DFT results

| crystal | space group | case | theory | remark | result |
|---|---|---|---|---|---|
| germanium vacancy close to the interface between SiO₂ and Si₀.₅Ge₀.₅(001) strained to the Si lattice constant | - | 2.0 Å into the Si₀.₅Ge₀.₅ from interface 2, site bonded to 1 Ge + 3 Si, EF at the Si₀.₅Ge₀.₅ VBM, vs. Ge | DFT (r2SCAN) | one site in one model; the defect moves or rebonds away from this site; its rebonding leaves an atom further out short of a bond; not converged with the cell's size; not checked against measurements | ΔEf, charge state -3 3.90 eV |
| bulk BAs (F-43m) in which 1.56% of the arsenic sites are occupied by carbon (impurity density 5.7×10²⁰ cm⁻³) | - | regularly spaced neutral dopants, constrained to the pristine r2SCAN cell, no SO coupling | TASK on r²SCAN geometries | not checked against measurements | Fermi level position below the VBM in a rigid-band model of the undoped host with the same number of holes 0.285 eV; electronic density of states at EF from the undoped band structure, held rigid with the same number of valence band holes 3.1e+21 per eV per cm³ |
| the reaction CHOH* → COH* + H* on Al-terminated Ni2Al3(10-11) | - | - | harmonic transition-state theory on rev-vdW-DF2 | this method missed its lab check on barriers | log10 of the forward rate constant in s⁻¹ at 200 °C -0.9; log10 of the forward rate constant in s⁻¹ at 300 °C 1.6; log10 of the forward rate constant in s⁻¹ at 400 °C 3.5; 300 °C reverse rate constant per site at unit coverages, log10(k/s⁻¹) 0.1 |
| inward diffusion of F at the Si-terminated hexagonal MoSi2(10-11) surface | - | the most weakly bound atom of an adsorbed layer of 5.6 F atoms/nm² (4 per cell), with the others left on the surface, from its most stable site on the surface to that up to 2.15 Å deep | BEEF-vdW on rescaled rev-vdW-DF2 geometries | not checked against measurements; the saddle leads to a state with another adatom moved | overall activation barrier Ea (not ZPE-corrected) 5.16 eV |
| amorphous indium gallium zinc oxide with an atomic ratio of In:Ga:Zn = 1:2:1 | - | Zn atom (neighbours O at 1.86, 1.96, 1.97 and 2.11 Å; nearest metal Zn at 2.68 Å; 3.55 Å from the defect) at interstitial H (charge +1; as a hydroxyl; nearest metals Ga at 2.3 Å, In at 2.6 Å, Ga at 2.8 Å, Ga at 2.8 Å and Ga at 2.9 Å) | r²SCAN ΔSCF | not checked against measurements; a learned potential made the glass; without the cell's charged background, about 0.2 eV higher per unit of positive charge | ΔEB(Zn 2p) with respect to the pristine-film Zn average 0.55 eV |
| W | Pm3̄n | migration of the Ir interstitial | RPBE on r²SCAN geometries | not checked against measurements | formation energy of the highest transition state for Ir migration, referenced to bulk Ir 7.02 eV |
| HfS2 (P-3m1) with P on 1.04% of the S sites (3.1×10²⁰ cm⁻³) | - | bulk layered crystal, periodic array of neutral dopants, at the undoped r2SCAN+rVV10 lattice, no spin-orbit coupling | LAK on r²SCAN+rVV10 geometries | not checked against measurements | net magnetic moment per dopant 1 μ_B; site-projected magnetic moment of P 0.33 μ_B; magnetic moment on the neighbours of P 0.02 μ_B |
| short-circuited CoSi₂(001)/Hf₀.₅Zr₀.₅O₂(001)/CoSi₂(001) capacitor with a ferroelectric Pca2_1 film and Si-terminated electrodes | - | 8 cation planes thick, ordered alloy, fluorite-type CoSi2 strained to fit the film, abrupt single-domain model, polarization counted from cubic fluorite, with 1/2 N added for each outermost cation at its top interface, polarized toward the top interface, planes counted from the interface that the polarization points away from | r²SCAN+rVV10 | not checked against measurements; the electrode is strained by up to 5.1% | average cation Bader charge in cation layer 1 2.58 e; average cation Bader charge in cation layer 2 2.67 e; average cation Bader charge in cation layer 3 2.67 e; average cation Bader charge in cation layer 4 2.67 e; average cation Bader charge in cation layer 5 2.67 e; average cation Bader charge in cation layer 6 2.67 e |
| a-HfO₂/1L-MoS₂ heterostructure | - | Hf atom (bonded to 5 O at 1.97 to 2.25 Å and 1 F at 2.07 Å; bonded to the added F; 2.2 Å into the amorphous HfO2 from the interface) at an O vacancy with added F (charge +1; 1.0 Å into the amorphous HfO2 from the interface) in a stack | HSE06 ΔSCF on HSE06+D3(BJ) geometries | atoms' shifts narrowly missed their lab check; one small model of the interface; the frozen core made Hf's shifts 21% too large in test molecules | Hf 4f CLS vs. mean BE inside defect-free a-HfO₂ 0.60 eV |
| In-Zn-O in the amorphous phase (In:Zn at. ratio 1:1) | - | O atom (neighbours Zn at 1.99 Å (which has 4 O), In at 2.10 Å (6 O), In at 2.23 Å (6 O), In at 2.28 Å (5 O)), defect-free, melt-quenched sample 5 | r²SCAN ΔSCF | not checked against measurements; a learned potential made the glass | ΔEB(O 1s) with respect to the pristine-film O average -0.01 eV |
| BF₃/Rh(100) adsorption system | - | - | rev-vdW-DF2 | this method missed its lab check | adsorption energy E_ads (negative = bound) -0.20 eV; ΔE_form with HF, BH₃ and H₂ gases as the energy reference -4.35 eV |
| 4H-SiC | P6₃mc | As at the Si position adjacent to F at the C position, 4H polytype, charge +1, spin 1/2, on the hexagonal site of Si and the quasi-cubic site of C, about C1 symmetry, nucleus: C with 3 Si at 1.87 to 1.89 Å and 1 As at 2.00 Å, 4.96 Å from the atom with the most spin | r²SCAN on HSE06 geometries | in a test radical the isotropic part was over 25% off the all-electron value | ¹³C Fermi contact term a 47.8 MHz; ¹³C anisotropic hyperfine parameter b (A∥ = a + 2b) 4.94 MHz |
| reactant complex of the gas-phase oxidative addition NbCp(CO)3 + SiH2Cl2 → NbH(SiHCl2)Cp(CO)3 | - | singlet spin state | ωB97X-D3(BJ) | - | relative entropy at 298 K and 1 bar (vs. separated reactants) -169.3 J/(mol K); d(Nb–Cl) of the additional bond between the reactants 2.70 Å; bond order (Mayer) of the additional Nb···Cl bonding interaction between the reactants 0.34; sum of Hirshfeld charges on the atoms of the first reactant -0.19 e |
| a regular Ge-Ge bond with added H near the interface of GeO2 on Ge(001) (model 2) | - | 0.0 Å into the Ge from interface 1 | TASK | one site in one model; the passivant doesn't stay bonded at the defect; the same calculation in HSE06 missed its lab check | trap energy ET − EV for the +1/-1 transition, referenced to the Ge valence band 0.67 eV |
| interstitial O near the interface of amorphous Al2O3 on β-Ga2O3(-201) | - | 0.7 Å into the β-Ga2O3 from interface 1, bonded to 1 Al + 1 Ga + 1 O at charge +1, bonded to 3 Al at charge -2 | HISS | one site in one model; the same calculation in HSE06 missed its lab check | thermodynamic transition level ε(+1/0) relative to the β-Ga₂O₃ VBM 1.78 eV |
| Ga-Zn-O in the amorphous phase (Ga:Zn at. ratio 1:1) | - | Zn atom (bonded to 4 O; 3.37 Å from the defect) at an O vacancy (charge +2; the missing O was bonded to 2 Ga and 2 Zn; nearest metals Ga at 1.8 Å, Ga at 2.0 Å, Zn at 2.1 Å, Zn at 2.6 Å and Zn at 3.4 Å) | DFT (r2SCAN) | such values missed their lab check; a learned potential made the glass; the sign means little, as η is near 1 | electric quadrupole interaction constant C_Q(⁶⁷Zn) -20.3 MHz; quadrupole asymmetry parameter η 0.93 |
| monoclinic ZrO2 | P21/c | C on O's site next to Ca on Zr's site, charge -2, on the O site with 3 Zr at 2.05 to 2.16 Å, atom: C with 1 O at 1.54 Å and 3 Zr at 2.18 to 2.38 Å, part of the defect | r²SCAN ΔSCF | such values missed their lab check | initial-state component of the C 1s XPS chemical shift, referenced to the carbon interstitial in the +4 charge state -8.38 eV |
| As vacancy near the interface of pseudomorphic In₀.₅Ga₀.₅P on GaAs(001) | - | 2.1 Å from the interface 1 plane, in GaAs, coordinated to 4 Ga | hybrid DFT (HSE06) | one site in one model; includes a wider rearrangement of the stack; this method missed its lab check | disproportionation energy U_eff for 2 D^q → D^(q+1) + D^(q−1), q = -1 0.59 eV |
| SiH4 adsorbed on Si-terminated MnP-type RhSi(011) (axes b < a < c) precovered with 4.4 PF3 per nm² | - | 1.58 nm² cell | rev-vdW-DF2 | this method missed its lab check on clean surfaces; an adsorbed state may be short-lived; it may split as it lands | adsorption energy E_ads (negative = bound) -0.25 eV |
| IrCl(CO)3 adsorbed on Si-terminated IrSi(011) (axes b < a < c) precovered with 3.8 N(CH3)2 per nm² | - | A = 1.57 nm² | rev-vdW-DF2 | it may split as it lands | nearest-neighbor distance from adsorbate Ir to surface Ir 2.89 Å; closest C(ads)–Ir(surf) contact 1.96 Å; closest C(ads)–Si(surf) contact 2.31 Å; closest O(ads)–Si(surf) contact 1.82 Å; closest Cl(ads)–Si(surf) contact 2.19 Å; maximum Ir–C bond distance in the adsorbate 2.32 Å |
| short-circuited Mo(110)/Pca2_1-Hf₀.₅Zr₀.₅O₂(001)/Mo(110) heterostructure | - | 8 cation planes thick, ordered alloy, bcc Mo strained to fit the film, abrupt single-domain model, polarization counted from cubic fluorite, with Sr in place of all the outermost cations and 1 O removed for each outermost cation at its top interface, polarized away from the top interface | r²SCAN+rVV10 | the same calculation in HSE06 missed its lab check | φBn at the interface where P points from the electrode into the film 2.23 eV; n-type SBH (polarization into the interface) 1.51 eV; hole injection barrier at the electrode from which the polarization points away 2.38 eV; hole Schottky barrier height with polarization pointing toward the interface 3.10 eV |
| clean (1̄11)-oriented monoclinic HfO₂ surface | - | surface O atom (bonded to 2 Hf, and to Si of the adsorbate; 0.2 Å above the adsorbate-free surface's top heavy atom) beside the adsorbed product of the step SiCl4 → SiCl3* + Cl*, coverage 0.76 × 10¹⁴ cm⁻² | r²SCAN+rVV10 | the product may have lower forms | shortest O–Hf bond length 2.25 Å; O-Hf bond length (max) 2.29 Å; O(surface)-Si(adsorbate) bond distance 1.60 Å |
| rutile GeO₂ | - | interstitial P atom | DD-RSH-CAM + a hydrogenic model with r²SCAN's band mass | a lower state may be missing; the host's gap may be too wide; this method missed its lab check | transition level ε(+3/+2) measured from the VBM 4.99 eV; transition level ε(+3/+2) measured down from the CBM 0.20 eV; transition level ε(+2/+1) measured from the VBM 5.11 eV; transition level ε(+2/+1) measured down from the CBM 0.09 eV; transition level ε(+1/0) measured from the VBM 5.17 eV; transition level ε(+1/0) measured down from the CBM 0.02 eV |
| a-SiO₂ (1.4 free OH nm⁻²) | - | etch step (*O)2Si(OH)2 + H2O(g) → (*O)Si(OH)3 + *OH (H2O breaking the Si-O back bond, with a neighbouring group of the surface as the proton's relay; once the site has reacted with 1 H2O), initial coordination shell of the reacting Si: 4 O at 1.61, 1.62, 1.63 and 1.63 Å, scissile bond 1.63 Å, supercell area 1.45 nm² | HSE06-D3(BJ)//r²SCAN+rVV10 | r2SCAN+rVV10 missed its lab check on barriers; one patch of a glass that a learned potential made; one site of one small amorphous model; the surface is metastable, as it has a lower form | activation barrier relative to the adsorbed reactants 2.61 eV; saddle-point energy relative to the separated-reactant asymptote 2.03 eV; energy barrier for the reverse reaction 2.22 eV |
| monolayer WSe2 | - | etch step ClF3(g) → ClF2 (near the surface, with no covalent bond to it) + F (on 1 Se), where the ClF2 is held as an anion (ClF3 breaking its Cl-F bond), in-plane cell area of 1.51 nm² | HSE06-D3(BJ)//r²SCAN+rVV10 | not checked against measurements; its electronic state is in doubt | activation barrier relative to the adsorbed reactants 0.45 eV; saddle-point energy relative to the separated-reactant asymptote 0.09 eV; energy barrier for the reverse reaction 0.68 eV |
| zinc blende BN | - | C at the B position adjacent to C at the B position, global-minimum configuration found for each charge state | DFT (r2SCAN) | the pair may not be bound; not checked against measurements | V_rel (q = +2, EF = VBM) -1.8 Å3; defect relaxation volume in charge state +2 at EF = E_CBM -0.7 Å3; biaxial strain coefficient of the defect formation energy ((001) plane, tensile positive), lowest value over all orientations, charge state +2, Fermi energy at the valence-band edge 65 meV/%; biaxial strain coefficient of the defect formation energy ((001) plane, tensile positive), highest value over all orientations, charge state +2, Fermi energy at the valence-band edge 76 meV/%; rate of change of the formation energy with uniaxial-stress tensile strain along [110], q = +2, Fermi energy at the valence band edge, lowest value over orientations 33 meV/%; max ∂E_form/∂ε for [110] uniaxial stress, tension positive, maximum taken over orientations, charge state q = +2, εF = VBM 42 meV/% |
| amorphous In-Ga-Zn oxide (In:Ga:Zn = 4:1:1) | - | In atom (bonded to 6 O at 2.08 to 2.61 Å), defect-free, quenched sample 7 | HSE06 on r²SCAN geometries | such values missed their lab check, which had only other elements; a learned potential made the glass | ¹¹⁵In nuclear quadrupole coupling constant (C_Q) 278 MHz |
| β-Si3N4 | P63/m | Tc on Si's site, charge -2, spin 1/2, about C1 symmetry, nucleus: Tc with 5 N at 1.96 to 2.45 Å, part of the defect and with the most spin | hybrid DFT (HSE06) | - | spin density integrated over the atom's Voronoi cell 0.732 electrons; Ns↑ − Ns↓ in the atom's PAW sphere 0.003 electrons; p contribution to the site's PAW-sphere spin magnetisation 0.018 electrons; d contribution to the site's PAW-sphere spin magnetisation 0.636 electrons |
| clean Ru(0001) surface | - | band of the antisymmetric C-H stretch of CH3 bonded to three Ru (one mode per cell) at the reacting site after the step AlMe2(OiPr) → AlMe(OiPr)* + Me*, simulation cell of 1.0 nm² | DFT-PBEsol | such values missed their lab check in r2SCAN+rVV10; the product may have lower forms | harmonic frequency ω 2753 1/cm |
| In-Zn-O in the amorphous phase (In:Zn at. ratio 1:2) | - | Zn atom (bonded to 4 O; 2.69 Å from the defect) at an O vacancy with one H 2.5 Å away (charge -1; as H on metal; the missing O was bonded to 1 In and 3 Zn; the metals nearest to the vacant site are In at 1.6 Å, Zn at 1.8 Å, Zn at 1.8 Å, Zn at 2.1 Å and In at 3.4 Å) | HSE06 on r²SCAN geometries | such values missed their lab check; a learned potential made the glass; it may ionize in a larger cell; metals trap two of the electrons, and in HSE06 such forms are almost never as stable as charge +1 | electric quadrupole interaction constant C_Q(⁶⁷Zn) -14.1 MHz |
| Nb₂O₅ (amorphous) | - | reaction Nb-O + CH3OH → Nb-OCH3 + H-O of one molecule with one Nb-O bond, one representative site, d(Nb–O) = 2.05 Å, ∠Nb–O–Nb = 110°, attacked Nb bound to 7 O, leaving O to 2 Nb | r²SCAN+rVV10 | a learned potential made the glass | calculated HOMO–LUMO gap at Γ of the initial molecule-free cell 3.07 eV; calculated Γ-point band gap of the supercell in the pre-reaction complex 3.08 eV |
| alpha-Al2O3 | R-3c | C on Al's site next to La on Al's site, charge +1 | DFT (r2SCAN) | such values missed their lab check | O 1s XPS binding energy shift from the pristine host (initial-state approximation, one atom 1.2 Å away from the defect center) 2.91 eV; O 1s XPS binding energy shift from the pristine host (initial-state approximation, one atom 1.8 Å away from the defect center) -1.23 eV; O 1s XPS binding energy shift from the pristine host (initial-state approximation, one atom 2.1 Å away from the defect center) 2.93 eV; O 1s binding energy shift from the defect-free crystal in the initial-state approximation, for one atom 2.4 Å from the defect centre (lower value of 2 site types at this distance) -0.53 eV; initial-state O 1s core-level binding energy shift relative to the pristine crystal for an atom 2.4 Å from the defect center (higher value of 2 inequivalent site types at that distance) 0.09 eV; O 1s XPS binding energy shift from the pristine host (initial-state approximation, one atom 2.7 Å away from the defect center) 2.99 eV |